Calculated properties

alpha-quartz silicon(IV) oxide (P3$_{2}$21, trigonal), (H$_\text{i}$ + H$_\text{i}$) complex, charge -1, spin 1/2, about C2 symmetry by r2SCAN on HSE06 geometries (remark: this charge is never the stable one) => total spin population on the H atoms 0.80 electrons, total spin population on the O atoms 0.15 electrons, total spin population on the Si atoms 0.05 electrons